Simulation summary

* Mg5ZnSe6 (space group P4/mmm), In substituting for Zn, 1 in 4: DFT (PBEsol) cell parameter a 3.843 Å, lattice constant c 16.39 Å, mean dopant-site bond length (CN = 6) 2.807 Å, relative change in volume per atom 1.304 %
* ScHfCu2 (space group P4/mmm), (110) surface, 9.0 Å film: DFT (PBEsol) E$_{surf}$ 1.62 J/m²
* Al4As3P (space group P-43m): GFN1-xTB (tight binding) isotropic shear modulus μ (Hill approximation) 30.43 GPa, VRH-averaged elastic modulus E 79.51 GPa, highest zone-center phonon frequency of the computed cell 386.2 cm^-1, alloy formation enthalpy from the F$\bar{4}$3m parent compounds AlAs and AlP -20.06 meV atom⁻¹, Hill-averaged Poisson ratio 0.306, empirical Vickers hardness estimate 4.595 GPa
* Cs$_2$CuNbSe$_4$ (space group No. 70): DFT (PBEsol) formation energy -0.97 eV per atom